An O atom (bonded to 2 In and 2 Zn; 3.87 Å from the defect) at an O vacancy holding one H (charge -1; as H on metal; the missing O was bonded to 1 Ga and 2 Zn; nearest metals Zn at 1.6 Å, Ga at 1.6 Å, Zn at 2.6 Å, Zn at 2.7 Å and Zn at 3.4 Å) in amorphous 2:1:1 indium-gallium-zinc oxide was studied in r2SCAN meta-GGA (remark: not checked against measurements; a learned potential made the glass; it may ionize in a larger cell; metals trap two of the electrons, and in HSE06 such forms are almost never as stable as charge +1; without the cell's charged background, about 0.2 eV higher per unit of positive charge; with the core hole its sign may differ), where its initial-state O 1s binding-energy shift (relative to its element's mean in the defect-free film) equals 0.03 eV and its initial-state O 1s binding-energy shift (relative to the same atom without the defect) equals 0.01 eV.
An O atom (neighbours Ga at 1.85 Å (which has 4 O), Ga at 1.87 Å (4 O), In at 2.21 Å (5 O); 3.74 Å from the defect) at an O vacancy holding one H (charge +1; as H on metal; the missing O was bonded to 1 In and 2 Ga; nearest metals Ga at 1.8 Å, Ga at 1.9 Å, In at 2.1 Å, Ga at 3.0 Å and Ga at 3.3 Å) in non-crystalline In-Ga oxide of metal composition In:Ga = 1:2 was studied in r2SCAN meta-GGA (remark: not checked against measurements; a learned potential made the glass; without the cell's charged background, about 0.2 eV higher per unit of positive charge; with the core hole its sign may differ), where its initial-state O 1s binding-energy shift (relative to its element's mean in the defect-free film) equals 0.28 eV and its initial-state O 1s binding-energy shift (relative to the same atom without the defect) equals 0.90 eV.
Within r2SCAN meta-GGA, an O atom (bonded to 1 In and 3 Zn; 3.50 Å from the defect) at an O vacancy (charge +2; the missing O was bonded to 1 Ga and 3 Zn; nearest metals Zn at 2.0 Å, Zn at 2.1 Å, Zn at 2.1 Å, Ga at 2.5 Å and Zn at 3.2 Å) in amorphous 1:3:6 indium-gallium-zinc oxide (remark: not checked against measurements; a learned potential made the glass; without the cell's charged background, about 0.2 eV higher per unit of positive charge; with the core hole its sign may differ) is found to have an initial-state O 1s binding-energy shift (relative to its element's mean in the defect-free film) of 0.01 eV and an initial-state O 1s binding-energy shift (relative to the same atom without the defect) of 0.02 eV.
An O atom (bonded to 2 Ga and 1 Zn; 3.80 Å from the defect) at an O vacancy with one H 2.4 Å away (charge -1; as H on metal; the missing O was bonded to 2 Ga and 1 Zn; the metals nearest to the vacant site are Ga at 1.5 Å, Zn at 1.7 Å, Ga at 2.1 Å, Ga at 2.6 Å and Ga at 2.9 Å) in amorphous Ga-Zn oxide (Ga:Zn = 5:1) was studied in r2SCAN meta-GGA (remark: not checked against measurements; a learned potential made the glass; metals trap two of the electrons; without the cell's charged background, about 0.2 eV higher per unit of positive charge; with the core hole its sign may differ), where its initial-state O 1s binding-energy shift (relative to its element's mean in the defect-free film) equals -0.26 eV and its initial-state O 1s binding-energy shift (relative to the same atom without the defect) equals -0.10 eV.
An O atom (bonded to 3 Ga; 3.39 Å from the defect) at an O vacancy holding one H (charge +1; as H on metal; the missing O was bonded to 1 In and 2 Ga; nearest metals Ga at 1.7 Å, In at 2.2 Å, Ga at 2.8 Å, Ga at 3.0 Å and Ga at 3.3 Å) in amorphous In-Ga oxide (In:Ga = 1:5) was studied in r2SCAN meta-GGA (remark: not checked against measurements; a learned potential made the glass; includes a lasting rearrangement of the glass; without the cell's charged background, about 0.2 eV higher per unit of positive charge; with the core hole its sign may differ), where its initial-state O 1s binding-energy shift (relative to its element's mean in the defect-free film) equals 0.51 eV and its initial-state O 1s binding-energy shift (relative to the same atom without the defect) equals 0.27 eV.
An O atom (bonded to 3 In and 1 Zn; 3.07 Å from the defect) at an O vacancy (charge 0; the missing O was bonded to 2 In and 1 Ga; nearest metals In at 1.5 Å, In at 1.8 Å, Ga at 2.2 Å, In at 3.6 Å and Ga at 3.7 Å) in amorphous 3:2:1 indium-gallium-zinc oxide was studied in r2SCAN meta-GGA (remark: not checked against measurements; a learned potential made the glass; the structure isn't a minimum in HSE06; with the core hole its sign may differ), where its initial-state O 1s binding-energy shift (relative to its element's mean in the defect-free film) equals -0.15 eV and its initial-state O 1s binding-energy shift (relative to the same atom without the defect) equals 0.27 eV.
An O atom (bonded to 2 Ga and 2 Zn; 3.84 Å from the defect) at interstitial H (charge -1; as a hydroxyl; nearest metals Ga at 2.3 Å, Zn at 2.4 Å, Zn at 2.5 Å, Zn at 2.6 Å and In at 2.6 Å) in a-InGaZnO4 (cooling rate 3 K/ps) was studied in r2SCAN meta-GGA (remark: not checked against measurements; a learned potential made the glass; it may ionize in a larger cell; metals trap two of the electrons, and in HSE06 such forms are almost never as stable as charge +1; without the cell's charged background, about 0.2 eV higher per unit of positive charge; with the core hole its sign may differ), where its initial-state O 1s binding-energy shift (relative to its element's mean in the defect-free film) equals 0.52 eV and its initial-state O 1s binding-energy shift (relative to the same atom without the defect) equals 0.49 eV.
An O atom (bonded to 1 In, 1 Ga and 1 Zn; 2.81 Å from the defect) at an O vacancy holding two H (charge +2; as one H on metal and a hydroxyl; the missing O was bonded to 3 Ga and 1 Zn; nearest metals Ga at 1.8 Å, Ga at 2.0 Å, Ga at 2.4 Å, Zn at 2.7 Å and Ga at 3.5 Å) in amorphous 1:4:1 indium-gallium-zinc oxide was studied in r2SCAN meta-GGA (remark: not checked against measurements; a learned potential made the glass; without the cell's charged background, about 0.2 eV higher per unit of positive charge; with the core hole its sign may differ), where its initial-state O 1s binding-energy shift (relative to its element's mean in the defect-free film) equals 0.04 eV and its initial-state O 1s binding-energy shift (relative to the same atom without the defect) equals -0.03 eV.
Within r2SCAN meta-GGA, an O atom (bonded to 1 Ga and 3 Zn; 2.84 Å from the defect) at an O vacancy holding one H (charge +1; as H on metal; the missing O was bonded to 1 Ga and 2 Zn; nearest metals Ga at 1.8 Å, Zn at 1.9 Å, Zn at 2.4 Å, Zn at 3.3 Å and Zn at 3.4 Å) in non-crystalline Ga-Zn oxide of metal composition Ga:Zn = 1:2 (remark: not checked against measurements; a learned potential made the glass; without the cell's charged background, about 0.2 eV higher per unit of positive charge; with the core hole its sign may differ) is found to have an initial-state O 1s binding-energy shift (relative to its element's mean in the defect-free film) of 0.29 eV and an initial-state O 1s binding-energy shift (relative to the same atom without the defect) of 0.29 eV.
Within r2SCAN meta-GGA, an O atom (neighbours Ga at 1.83 Å (which has 4 O), Ga at 1.85 Å (4 O), Zn at 1.97 Å (4 O)) in amorphous Ga-Zn oxide (Ga:Zn = 2:1) (defect-free, quenched sample 5) (remark: not checked against measurements; a learned potential made the glass) is found to have an initial-state O 1s binding-energy shift (relative to its element's mean in the defect-free film) of 0.06 eV.
An O atom (bonded to 4 Zn; 3.57 Å from the defect) at an O vacancy (charge +2; the missing O was bonded to 1 In and 2 Zn; nearest metals In at 2.1 Å, Zn at 2.3 Å, Zn at 2.4 Å, Zn at 3.1 Å and Zn at 3.1 Å) in non-crystalline In-Zn oxide of metal composition In:Zn = 1:5 was studied in r2SCAN meta-GGA (remark: not checked against measurements; a learned potential made the glass; without the cell's charged background, about 0.2 eV higher per unit of positive charge; with the core hole its sign may differ), where its initial-state O 1s binding-energy shift (relative to its element's mean in the defect-free film) equals 0.25 eV and its initial-state O 1s binding-energy shift (relative to the same atom without the defect) equals -0.01 eV.
An O atom (neighbours In at 2.09 Å (which has 5 O), In at 2.10 Å (5 O), In at 2.27 Å (6 O), In at 2.34 Å (5 O); 2.43 Å from the defect) at an O vacancy holding one H (charge -1; as H on metal; the missing O was bonded to 4 In; nearest metals In at 2.0 Å, In at 2.2 Å, In at 2.3 Å, In at 2.4 Å and Zn at 3.3 Å) in non-crystalline In-Zn oxide of metal composition In:Zn = 5:1 was studied in r2SCAN meta-GGA (remark: not checked against measurements; a learned potential made the glass; it may ionize in a larger cell; metals trap two of the electrons, and in HSE06 such forms are almost never as stable as charge +1; without the cell's charged background, about 0.2 eV higher per unit of positive charge; with the core hole its sign may differ), where its initial-state O 1s binding-energy shift (relative to its element's mean in the defect-free film) equals 0.12 eV and its initial-state O 1s binding-energy shift (relative to the same atom without the defect) equals 0.36 eV.
An O atom (bonded to 1 In and 2 Ga; 3.29 Å from the defect) at an O vacancy holding one H (charge -1; as H on metal; the missing O was bonded to 2 In and 2 Ga; nearest metals Ga at 1.8 Å, In at 2.4 Å, Ga at 2.5 Å, In at 3.1 Å and In at 3.3 Å) in amorphous 2:3:1 indium-gallium-zinc oxide was studied in r2SCAN meta-GGA (remark: not checked against measurements; a learned potential made the glass; it may ionize in a larger cell; metals trap two of the electrons, and in HSE06 such forms are almost never as stable as charge +1; without the cell's charged background, about 0.2 eV higher per unit of positive charge; with the core hole its sign may differ), where its initial-state O 1s binding-energy shift (relative to its element's mean in the defect-free film) equals 0.05 eV and its initial-state O 1s binding-energy shift (relative to the same atom without the defect) equals -0.13 eV.
An O atom (bonded to 3 In and 1 Zn; 3.31 Å from the defect) at an O vacancy holding two H (charge 0; as two H on metals; the missing O was bonded to 2 In and 2 Zn; nearest metals Zn at 2.0 Å, In at 2.1 Å, Zn at 2.5 Å, In at 2.7 Å and In at 3.4 Å) in non-crystalline In-Zn oxide of metal composition In:Zn = 1:1 was studied in r2SCAN meta-GGA (remark: not checked against measurements; a learned potential made the glass; the structure isn't a minimum in HSE06; with the core hole its sign may differ), where its initial-state O 1s binding-energy shift (relative to its element's mean in the defect-free film) equals 0.17 eV and its initial-state O 1s binding-energy shift (relative to the same atom without the defect) equals 0.02 eV.
Within r2SCAN meta-GGA, an O atom (bonded to 1 In and 3 Zn; 3.41 Å from the defect) at an O vacancy (charge +2; the missing O was bonded to 2 In and 1 Zn; nearest metals Zn at 2.1 Å, In at 2.4 Å, In at 2.8 Å, Zn at 3.1 Å and Zn at 3.1 Å) in amorphous In-Ga-Zn oxide (In:Ga:Zn = 2:1:3) (remark: not checked against measurements; a learned potential made the glass; includes a lasting rearrangement of the glass; without the cell's charged background, about 0.2 eV higher per unit of positive charge; with the core hole its sign may differ) is found to have an initial-state O 1s binding-energy shift (relative to its element's mean in the defect-free film) of -0.04 eV and an initial-state O 1s binding-energy shift (relative to the same atom without the defect) of 0.07 eV.
An O atom (bonded to 4 Zn; 2.74 Å from the defect) at an O vacancy holding one H (charge -1; as H on metal; the missing O was bonded to 4 Zn; nearest metals Zn at 1.6 Å, Zn at 1.8 Å, Zn at 1.8 Å, Zn at 2.5 Å and Zn at 3.4 Å) in non-crystalline Ga-Zn oxide of metal composition Ga:Zn = 1:5 was studied in r2SCAN meta-GGA (remark: not checked against measurements; a learned potential made the glass; metals trap two of the electrons, and in HSE06 such forms are almost never as stable as charge +1; without the cell's charged background, about 0.2 eV higher per unit of positive charge; with the core hole its sign may differ), where its initial-state O 1s binding-energy shift (relative to its element's mean in the defect-free film) equals -0.10 eV and its initial-state O 1s binding-energy shift (relative to the same atom without the defect) equals -0.25 eV.
Within r2SCAN meta-GGA, an O atom (bonded to 3 In; to 4 In without the defect; 1.56 Å from the defect) at interstitial H (charge +1; as a hydroxyl; nearest metals Zn at 2.4 Å, Ga at 2.5 Å, In at 2.6 Å, In at 2.8 Å and In at 2.9 Å) in amorphous 4:1:1 indium-gallium-zinc oxide (remark: not checked against measurements; a learned potential made the glass; without the cell's charged background, about 0.2 eV higher per unit of positive charge; with the core hole its sign may differ) is found to have an initial-state O 1s binding-energy shift (relative to its element's mean in the defect-free film) of 0.37 eV and an initial-state O 1s binding-energy shift (relative to the same atom without the defect) of 0.24 eV.